TaON (Pca21)
functional: rev-vdW-DF2
computed VBM–CBM gap: 1.80 eV
lab value: TaON (P21/c): band gap = 2.5 eV (approximate value)

CaThTa2O8 (C2)
functional: r2SCAN, Reuss's bound at 300 K
r2SCAN Reuss-averaged bulk modulus at 300 K: 131.3 GPa

NiPd4O5 (P42/m), temperature: 300
functional: Boltzmann equation in PET-OMat, on a structure that the potential relaxed and DFT didn't
orientationally averaged κph at T = 300 K from the BTE with MLIP force constants: 43.75 W m-1 K-1
lattice contribution to the thermal conductivity at 300 K, maximum over all directions (Boltzmann transport, machine-learnt potential): 48.69 W m-1 K-1
lattice thermal conductivity along the least conductive direction at 300 K (BTE, machine-learned potential): 41.28 W m-1 K-1
κL anisotropy (max/min) at 300 K from the phonon BTE with an ML potential: 1.18
orientation-averaged phonon thermal conductivity at 300 K excluding phonon-isotope scattering (BTE with MLIP force constants): 47.80 W m-1 K-1
average fractional linewidth Γ/ω at T = 300 K from the phonon BTE with an ML potential: 0.45 %

In2Te3S2 (C2/m), temperature: 300
functional: Boltzmann equation in PET-MAD, on a structure that the potential relaxed and DFT didn't
proportion of lattice thermal conductivity due to interband phonon tunnelling at 300 K (Boltzmann transport, machine-learned interatomic potential): 3.00 %
four-phonon scattering rate normalized to the total rate for heat-carrying phonons at 300 K (BTE with MLP force constants): 16.0 %
phonon mean-free-path at a normalised accumulated thermal conductivity of 0.5 at 300 K (Peierls–Boltzmann equation, ML interatomic potential): 17.2 nm
lattice contribution to the a-axis thermal conductivity at 300 K (MLFF + BTE): 0.77 W m-1 K-1
κL along b at 300 K (BTE, MLIP): 6.09 W m-1 K-1
lattice contribution to the c-axis thermal conductivity at 300 K from Boltzmann transport theory with a machine learning potential (MLP): 0.51 W m-1 K-1

MgBeTe2 (I-42d)
functional: HSE06
computed VBM–CBM gap: 2.85 eV

CaAl3NOF12 (R3m)
functional: the Bethe-Salpeter equation for an X-ray absorption spectrum (on r2SCAN's bands)
Bethe–Salpeter O 1s photoabsorption cross section at the lowest-energy peak: 10.03 Mb

Rb2NaIn3Te6 (Ibam)
functional: r2SCAN+rVV10
bulk modulus B: 21 GPa

MnV5O12 (P2/c)
functional: r2SCAN+U
frequency of the lowest-lying optic mode at the zone centre: -219 cm⁻¹